MnFeB (C2/m, #12) was studied in r²SCAN, where its bulk modulus equals 181 GPa.

NaAsTe2 (C2, #5) was studied in r²SCAN+rVV10, where its bulk modulus equals 21 GPa.

AlRu2O6 (P321) was studied in r²SCAN, where its bulk modulus equals 247 GPa.

Within r²SCAN, spinel Ni2CoO4 (Fd-3m, #227) is found to have a bulk modulus of 211 GPa.

Within r²SCAN, Hf2CoCuGe2 (Pmc2_1, #26) is found to have a bulk modulus of 154 GPa.

Within r²SCAN, TiTa2C3 (P-3m1, #164) is found to have a bulk modulus of 310 GPa.

Within r²SCAN, In2AlAs3 (I-4m2, #119) is found to have a bulk modulus of 63 GPa.

Na2H(BH4) (R3m, #160) was studied in r²SCAN, where its bulk modulus equals 20 GPa.

Within r²SCAN, MnNi6Al (P4/mmm, #123) is found to have a bulk modulus of 193 GPa.

ZrP2Se6 (P4_2/m, #84) was studied in r²SCAN, where its bulk modulus equals 22 GPa.

MgBeSi2N4 (I-4, #82) was studied in r²SCAN, where its bulk modulus equals 209 GPa.

Within r²SCAN, Al2Te2Se (Imm2, #44) is found to have a bulk modulus of 26 GPa.

Within r²SCAN+U, Cu3Mo2O8(OH)2 (P-1) is found to have a bulk modulus of 40 GPa.

Within r²SCAN, PrTiN2 (R-3m, #166) is found to have a bulk modulus of 200 GPa.

orthorhombic TmFeO3 was studied in r²SCAN+U, where its bulk modulus equals 200 GPa.

Mn2FeSi (F-43m, #216) was studied in r²SCAN, where its bulk modulus equals 136 GPa.